Simulation summary

Q: What does r2SCAN with HSE06 band edges give for interstitial W in rutile MgF2 (P42/mnm) (remark: a lower state may be missing; spin-orbit coupling matters here, and is left out; less sure for a partly filled d or f shell; a charge may not be stable; the host's gap may be too narrow)?
A: The (-1/-2) double acceptor level above the valence band is 9.22 eV and the (-1/-2) double acceptor level below the conduction band is 0.24 eV.